Simulation summary

crystal & space group & functional & plasma frequency ωp along b [eV] & intraband plasma frequency for c-axis polarisation [eV] & maximum directional plasma frequency ωp,max [eV] \\
\hline
NaSn4S8 & C2/m & r2SCAN+rVV10 & 2.99 & 2.05 & 2.99 \\